1. Ga2Ti2Mg(100) slab (P4/mbm, No. 127), 10.4 Å thick layer: r²SCAN mean nearest-neighbour (NN) spacing 2.618 Å, film thickness (nucleus to nucleus) 9.020 Å, closest atom–atom distance 2.483 Å
2. TaZr2Ge2(100) slab (P4/mbm, No. 127), 6.9 Å thick layer: r²SCAN mean nearest-neighbour (NN) spacing 2.694 Å, film thickness (nucleus to nucleus) 5.627 Å, closest atom–atom distance 2.630 Å
3. GaCo4Se8(001) slab (F-43m, No. 216), 10.0 Å thick layer: r²SCAN mean nearest-neighbour (NN) spacing 2.328 Å, film thickness (nucleus to nucleus) 7.857 Å, closest atom–atom distance 2.237 Å
4. PdLa2O2(100) slab (I4/mmm, No. 139), 3.9 Å thick layer: r²SCAN mean nearest-neighbour (NN) spacing 2.421 Å, film thickness (nucleus to nucleus) 3.498 Å, closest atom–atom distance 2.262 Å
5. SnIn2(001) slab (C2/m, No. 12), 19.5 Å thick layer: r²SCAN mean nearest-neighbour (NN) spacing 3.146 Å, film thickness (nucleus to nucleus) 17.76 Å, closest atom–atom distance 3.002 Å
6. ordered Hf0.5Zr2.5In2(110) slab (P4/mmm, No. 123), 6.6 Å thick layer: r²SCAN mean nearest-neighbour (NN) spacing 3.091 Å, film thickness (nucleus to nucleus) 4.664 Å, closest atom–atom distance 3.009 Å
7. Ga2Co(010) slab (Fddd, No. 70), 8.7 Å thick layer: r²SCAN mean nearest-neighbour (NN) spacing 2.376 Å, film thickness (nucleus to nucleus) 8.052 Å, closest atom–atom distance 2.301 Å
8. TaAlSi (P3212), (0001) surface, 6.7 Å film: r²SCAN mean nearest-neighbour (NN) spacing 2.615 Å, film thickness (nucleus to nucleus) 4.488 Å, closest atom–atom distance 2.574 Å